compound  case  functional  remark  binding energy referenced to interstitial fluorine 5.3 Å inside the silicon (positive when bound, Fermi level at the silicon valence band edge) [eV]  E_bind w.r.t. interstitial F lying 5.3 Å into the Si (mid-gap Fermi energy in Si, positive for exothermic binding) [eV]  F binding energy referenced to an interstitial site 5.3 Å inside the Si (Fermi energy at the CBM of Si, positive if favorable) [eV]
Si4O5N2 on Si(001)  Si dangling bond (backed by three Si, a model of the Pb1 centre) with added F near the interface, 1.1 Å into the Si from interface 2  DFT-HSE06  one site in one model; the site was built around H, so may be tight; a lower structure may be missing; not checked against measurements  1.79  2.48  2.62